Calculated properties

Task: estimate the r2SCAN+rVV10 result for BiSbSe$_2$ (P3m1) (remark: doubtful: it includes the strain energy of another functional's geometry).
Answer: formation energy -0.26 eV per atom

Q: What does GGA-PBE give for Hf$_2$Ti$_2$VSi$_3$ (Pm) (+0.75% biaxial strain in the (010) plane)?
A: The volume is 16.7 Å³ per atom.

Task: estimate the EAM (force field) result for L10 AuAg (-1.5% uniaxial strain along [100]).
Answer: lowest optical phonon at the zone centre (negative if imaginary) 96.07 cm⁻¹

Task: estimate the rSCAN result for Mg2TlGa (F-43m).
Answer: volume 22.6 Å³ per atom

Q: What does HSE06@PBE give for lanthanum yttrium oxide (P3m1) (-0.5% biaxial strain in the (10-10) plane)?
A: The computed band gap is 5.86 eV.

Task: estimate the WC result for HfVO4 (Cmmm).
Answer: magnetic moment 0.17 μB per atom

Q: What does r²SCAN give for Ba$_2$Hf$_7$O$_{16}$ (R-3) (remark: doubtful: it includes the strain energy of another functional's geometry)?
A: The formation energy is -3.79 eV per atom.

Task: estimate the GGA-PBE result for HfS2 (Fm-3m).
Answer: volume 20.1 Å³ per atom

Q: What does LAK give for Na$_2$TaNbO$_6$ (Pmm2) (at 9 GPa) (remark: doubtful)?
A: The hole mass (harmonic mean over directions) is 1.613 m_e.

Task: estimate the HSE result for VFeP2S6 (C2) (at 4 GPa).
Answer: computed band gap 2.11 eV

Task: estimate the DFT-LDA result for ZnSc2O4 (Fd-3m) (remark: without LO-TO splitting).
Answer: highest zone-center phonon 640 cm⁻¹

Task: estimate the r²SCAN result for InPbSi (P6$_3$/mmc) (at 0.5 GPa).
Answer: volume 24.4 Å³ per atom

Q: What does GGA-PBE give for PdFePt3Ni3 (P-4m2)?
A: The density of states within about 0.2 eV of the Fermi level is 0.972 states/eV per atom, the spin polarisation near the Fermi level is -41.10 % and the largest spin moment on one atom is 3.040 μB.

Q: What does PBE+D3(BJ) give for PbTiI6 (R3)?
A: The formation energy is -0.99 eV per atom.

Q: What does GGA-PBEsol give for Mo$_7$Ru (Im-3m)?
A: The volume is 15.1 Å³ per atom.

Task: estimate the GGA-PBEsol result for Ni$_{10}$Zn$_3$Si$_3$ (Amm2) (+0.75% biaxial strain in the (010) plane).
Answer: computed band gap 0.00 eV